Calculated properties

SrAg2Al3 (space group P6/mmm) | DFT-PBEsol | average DOS within approximately ±0.2 eV of the Fermi level: 0.269 states/eV per atom | G$_{Hill}$: 48.99 GPa | Young's modulus (Voigt–Reuss–Hill average): 121.1 GPa | elastic stiffness c11: 130.4 GPa | elastic stiffness c12: 40.92 GPa | elastic stiffness c13: 46.98 GPa
V$_{3}$Mn$_{4}$Ga intermetallic (space group Pmmm) | MACE-MPA-0 (machine-learned potential) | E$_{form}$: -0.29 eV/atom
Bi$_{2}$OS$_{2}$ (space group P4/nmm) | rVV10 | directional harmonic mean hole mass ⟨1/m$_{h}$*⟩⁻¹: 0.239 m_e | G$_{Hill}$: 26.51 GPa | Young's modulus (Voigt–Reuss–Hill average): 70.05 GPa | elastic stiffness c11: 129.5 GPa | elastic stiffness c12: 68.25 GPa
Co$_{5}$Ir intermetallic (space group P4/mmm), -1.5% (001) biaxial strain, out-of-plane dimension fixed | DFT-r2SCAN | average DOS within approximately ±0.2 eV of the Fermi level: 0.852 states/eV per atom | spin polarization near E$_{F}$: -58.57 % | max. atomic spin moment m$_{s}$: 1.977 Bohr magnetons